Simulation summary

GeSiN2O in Cc, (010) face, film 11.4 angstroms in thickness by DFT-PBEsol (remark: doubtful: it includes the strain energy of another functional's geometry) => surface energy σ 1.89 J/m2
zinc-blende indium antimonide in F-43m by PET-OMAD-S (machine-learned potential) => longitudinal acoustic velocity (polycrystalline average) 3.751 km s⁻¹, isotropic aggregate V_S 2.032 km s⁻¹, Debye temperature from elastic constants 207.2 K; vs experimental value: longitudinal speed of sound = 3.66 km/s (298 K), transverse speed of sound = 1.91 km/s (293 K), Debye temperature = 203 K (zincblende, 300 K)
W2Ag in P-3m1 by DFT-r2SCAN => DOS within ~0.2 eV of E_F 0.774 states/eV per atom, average Fermi velocity 4.360 10⁵ m/s
TiTaCN in R3m by DFT-r2SCAN => lattice parameter a 3.082 angstrom, lattice parameter c 15.17 angstrom
La2AlGaO6 in R-3 by DFT-PBEsol => atomic volume 11.2 Å³ per atom
VC, (001) film, about 8 Å thick, with Ti for the outermost V by DFT-PBEsol => average nearest-neighbor distance 2.044 angstrom, out-of-plane distance between the outermost atoms 6.380 angstrom, substituent–host NN distance in the slab 2.049 angstrom
In5GaTe3Se3, 2D form by DFT-PBEsol => electron affinity (EA) 4.07 eV
antimony triselenide (Sb2Se3) in Pnma by PBE+D3(BJ) => lattice parameter a 11.68 angstrom, length of lattice vector b 3.989 angstrom, lattice parameter c 11.31 angstrom, density 6.056 g/cc, average nearest-neighbor distance 2.692 angstrom, average layer-to-layer distance 5.838 angstrom; vs experimental value: a = 11.68 Å (300 K, on the paper's own axes), density = 5.81 g/cm³ (orthorhombic, 298 K)
Sn3GeO8 in Immm, In substituting for Sn (site 1 of 2), 1 in 6 by DFT (LDA) (remark: doubtful: it includes the strain energy of another functional's geometry) => ΔE_sub 2.54 eV
ordered InP0.8As0.2 in I-4m2, (100) face, film 6.4 angstroms in thickness by DFT-r2SCAN (remark: doubtful: it includes the strain energy of another functional's geometry) => surface energy σ 0.73 J/m2
In2CS in R3m, Ga-for-In substitution (Ga_In) (4-fold site), 1 out of 26 by PBE+D3(BJ) (remark: doubtful: it includes the strain energy of another functional's geometry) => ΔE_sub -0.52 eV
In3AsSb2 in P3m1, (11-20) surface, 6.8 Å film by DFT-PBE => electron affinity (EA) 4.43 eV